{"formula": "transition state of the gas-phase ligand exchange Ir(hfac)(CO)2 + AlCl3 → IrCl(CO)2 + Al(hfac)Cl2", "case": "singlet path, step 1 of 2; hfac: hexafluoroacetylacetonate", "xc": "ωB97X-D3(BJ)", "Al-O bond distance (bond that forms during the reaction) [angstrom]": 1.85, "Al-O MBO (bond formed on reaction)": 0.59}